According to HSE06, Na2Li2HfS2O2 in C2/m has a mean Hf-site bond distance (CN = 4) of 2.152 Å.

At the rSCAN level, orthorhombic MoCo₅PtAl in Amm2 (remark: doubtful: it includes the strain energy of another functional's geometry) shows a formation energy per atom of -0.04 eV atom⁻¹.

According to LDA (VWN), orthorhombic Co₆PtNi in Pmm2 has a net magnetization of 1.34 μ_B/atom.

At the GW (G0W0 from r²SCAN) level, orthorhombic gallium(III) oxide in Cmcm (on the lattice of Al2O3) shows a calculated smallest direct gap of 5.208 eV. In the lab, unstrained Ga2O3 (β, C2/m) shows a smallest direct gap of 4.9 eV (ARPES).

At the PBEsol level, monoclinic MoPb₃S₆Se₂ in C2/m shows a formation energy per atom of -0.14 eV atom⁻¹.

According to r2SCAN, orthorhombic Mg₂Be₂S₃Te in Pmmm has a near-Fermi-level density of states (DOS, window half-width ≈ 0.2 eV) of 0.086 states/eV per atom.

According to MACE-MPA-0 (machine-learned potential), rhombohedral In₂O₆BrCl in R3m has a formation energy per atom of -0.38 eV atom⁻¹.

According to HSE06, tetragonal Mg₄S₂SeTe in P-4m2 (remark: doubtful: it includes the strain energy of another functional's geometry) has a formation energy per atom of -1.35 eV atom⁻¹.

At the PBEsol level, pyrochlore Lu₂V₂O₇ in Fd-3m (at 8 GPa) shows a mean atomic volume of 10.6 Å³ per atom.

At the PET-OMAD-S (machine-learned potential) level, tetragonal CaPtGa₆ in P4/mmm (-1% biaxial strain in the (001) plane) shows a strain energy per atom of 0.629 meV atom⁻¹ and a direction-averaged in-plane stress σip (positive for tension) of -0.548 GPa.

According to PBEsol, trigonal NaLiNb₂Te₄ in P-3m1 has a calculated band gap of 0.44 eV.

At the HSE06 level, cubic Ba₂CoNbO₆ in Fm-3m (on the lattice of Sr2CoNbO6) (remark: doubtful: two programs disagree under PBEsol) shows a calculated smallest direct gap of 3.702 eV.

According to r²SCAN+D3(BJ), Sn4Ta4TeSe3 in I4mm has a lattice parameter along the a axis of 5.346 Å, a cell length c of 19.36 Å, a density of 9.383 g/cm^3, a nearest-neighbor distance averaged over all atoms of 2.779 Å, a smallest first-neighbour distance of tantalum of 2.695 Å and a largest Ta–ligand distance in the first coordination shell of 3.216 Å.

According to PET-MAD-S 1.6 (machine-learned potential), CaYCu2Ga4 in Amm2 (remark: without LO-TO splitting) has a highest Γ-point phonon frequency of 232 cm^-1.

At the HSE06 level, monoclinic Rh₁₀SiGe₅ in Pm shows a calculated band gap of 0.00 eV.

At the r2SCAN level, trigonal CsCrS₂O₈ in P-3 shows a formation energy per atom of -1.90 eV atom⁻¹.

At the LDA level, triclinic C₁₂H₁₆NiO₂S₈ in P-1 shows a calculated smallest direct gap of 0.574 eV.

According to PBEsol, tetragonal Pt₄Ag₃Sn in I4/mmm (+1.2% biaxial strain in the (110) plane) has a calculated band gap of 0.00 eV.

At the HSE06 level, monoclinic CrBiS₂ in C2/m shows a calculated band gap of 0.00 eV.

According to r²SCAN+D3(BJ), rhombohedral Hf₃SnSe₈ in R-3m has a density of 6.848 g/cm^3, a nearest-neighbor distance averaged over all atoms of 2.673 Å, a lattice parameter along the a axis of 7.553 Å, a cell length c of 18.93 Å and a mean Sn-site bond distance (CN = 6) of 2.712 Å.

According to r2SCAN, rhombohedral TaNbPtCo₃ in R3m (remark: doubtful: the cells may be in different spin or electronic states, so their differences needn't come from the stated change) has a mean atomic volume of 13.4 Å³ per atom.

At the LAK level, KH2PO3S in Cm (+2% biaxial strain in the (001) plane) shows a CBM effective mass of 0.45 m0.

According to LDA, Sr2CuH6 in P-3m1 has a near-Fermi-level density of states (DOS, window half-width ≈ 0.2 eV) of 0.192 states/eV per atom.

At the PBEsol level, trigonal Ta₃MoN₂ in P3m1 shows a stiffness matrix element C33 of 453.0 GPa, a stiffness matrix element C44 of 112.5 GPa, an isotropic Poisson ratio (VRH) of 0.321, a polycrystalline longitudinal elastic wave velocity vl of 5.542 km/s, a vt (polycrystal) of 2.846 km/s and a Debye temperature from elastic constants of 404.2 K.

According to HSE12, monoclinic Li₂NiBr₅ in Cm (-0.8% biaxial strain in the (010) plane) has a largest single-site spin moment (m_max) of 1.145 Bohr magnetons.

According to PET-MAD-S 1.6+D3(BJ) (machine-learned potential), monoclinic scandium oxyiodide in C2/m (-3% biaxial strain in the (100) plane) has a mean atomic volume of 21.1 Å³ per atom.

According to r2SCAN, orthorhombic aluminum arsenate in C222₁ has a mh* (harmonic average over directions) of 2.684 m0.

According to OFR2, MgZn2O3 in P3m1 has a mean atomic volume of 11.8 Å³ per atom.

At the HSE06 level, corundum-type vanadium(III) oxide in R-3c (+1% biaxial strain in the (11-20) plane) shows a largest single-site spin moment (m_max) of 1.898 Bohr magnetons. In experiments on unstrained V2O3 (R-3c), the ordered moment is 1.2 μB (for V).

According to HSE06+D3, C8H6IN in P-1 has a mean atomic volume of 12.5 Å³ per atom.

According to WC, Pb6S2SeTe3 in C2/m (remark: doubtful) has a CBM effective mass of 0.12 m0.

At the PBEsol+DMFT level, CaFe2B2 in I4/mmm (at 2 GPa) shows a max. long-lived d moment (PM state) of 0.509 Bohr magnetons, a largest instantaneous d-electron local moment of 1.733 Bohr magnetons and a quasiparticle mass renormalization of 1.749.